Calculated properties

t-phase ZrO₂ (space group P42/nmc) with 6.25 cation% Sn, epitaxially strained to the (001) plane of the polar phase at -2% biaxial strain, in its own lowest-energy orientation, single Zr₃₀Sn₂O₆₄ SQS; r2SCAN+rVV10; average Bader charge of Sn: 2.59 e; average Bader charge of Zr: 2.69 e; average Bader charge of O: -1.34 e